Simulation summary

1. Na4GeO3 in #9: r2SCAN with spin–orbit coupling valence-band spin splitting Δv 0.00 meV, spin-orbit-induced spin splitting in the conduction band 0.00 meV
2. SnC5ONH4SCl in #2: r2SCAN with spin–orbit coupling valence-band spin splitting Δv 0.00 meV, α (VB spin splitting) 0.00 eV Å, spin-orbit-induced spin splitting in the conduction band 0.00 meV, conduction band spin splitting parameter αc 0.00 eV Å